At the HISS level, interstitial H near the interface of Al2O3 on cation-terminated In0.5Ga0.5As(001) (4.4 Å into the amorphous Al2O3 from interface 1, the upper cation-terminated (001) face of In0.5Ga0.5As against Al2O3, bonded to 1 O at charge +1, bonded to 1 Al at charge -1) (remark: one site in one model; one charge is only metastable; not converged with the cell's size; its depth differs with its charge; the same calculation in HSE06 missed its lab check) shows an ε(+1/0) − E_VBM, In0.5Ga0.5As of 3.90 eV and an ε(+1/-1) − E_VBM, In0.5Ga0.5As of 1.67 eV.